DFT results

Formula  Symmetry  System  Functional  Remark  Substitution energy [eV]
Ir$_3$Cr  Pm$\bar{3}$m  Nb at the Cr position (Nb$_\text{Cr}$), 1 in 8  DFT-r2SCAN  -  -1.3
ScOF  Pnma  P at the O position (P$_\text{O}$), 1 in 16  DFT-PBEsol  -  8.7
6R-TaSe2  R3m  Au substituting for Ta (site 1 of 2), 1 in 8  HSE06+D3(BJ)  doubtful: it includes the strain energy of another functional's geometry  3.9
Pd$_5$Y$_2$Si$_2$  P4/mmm  Sn at the Si position (Sn$_\text{Si}$), 1 in 8  N12  doubtful: it includes the strain energy of another functional's geometry  1.3
Zn$_6$AgTi  P4/mmm  Sc at the Ti position (Sc$_\text{Ti}$), 1 in 4  DFT-HSE06  -  -0.4
Pt$_2$Si$_3$  P6$_3$/mmc  As at the Si position (As$_\text{Si}$) (6-fold site), 1 in 24  AM05  doubtful: it includes the strain energy of another functional's geometry  0.7
Pb$_6$S$_4$SeTe  Cm  P at the S position (P$_\text{S}$) (site 4 of 4), 1 in 12  TPSS  doubtful: it includes the strain energy of another functional's geometry  2.0
Sc$_2$C  P$\bar{3}$m1  Ti at the Sc position (Ti$_\text{Sc}$), 1 in 18  r²SCAN+SOC  doubtful: it includes the strain energy of another functional's geometry  0.1
Ti2PtNiGe2  P-4m2  As substituting for Ge, 1 in 8  DFT-HSE06  doubtful: it includes the strain energy of another functional's geometry  0.1
Tl$_2$NaKBr$_4$  P2/m  In at the Tl position (In$_\text{Tl}$) (site 1 of 2), 1 in 8  BLYP  doubtful: it includes the strain energy of another functional's geometry  0.3
Hf$_3$Si$_2$  P4/mbm  Sn at the Si position (Sn$_\text{Si}$), 1 in 12  r²SCAN+D3(BJ)+SOC  doubtful: it includes the strain energy of another functional's geometry  1.6
VZrHf$_2$S$_8$  P2/m  Cl at the S position (Cl$_\text{S}$) (next to 2 Hf and 1 V), 1 in 16  HSE06+D3(BJ)  doubtful: it includes the strain energy of another functional's geometry  -1.3
ZnV2O4  I41/amd  Li substituting for V, 1 in 8  DFT-PBEsol  -  -1.0
ZnCu$_2$GeTe$_4$  I$\bar{4}$  Nb at the Ge position (Nb$_\text{Ge}$), 1 in 4  r²SCAN+rVV10  doubtful: it includes the strain energy of another functional's geometry  0.3
ZnCd$_6$S$_7$  F222  Hg at the Cd position (Hg$_\text{Cd}$) (site 1 of 3), 1 in 12  r²SCAN+SOC  -  1.1
Zr$_3$Hf$_3$CN$_3$  P1  Sn at the Zr position (Sn$_\text{Zr}$) (next to 2 C and 4 N), 1 in 9  DFT-r2SCAN  -  5.8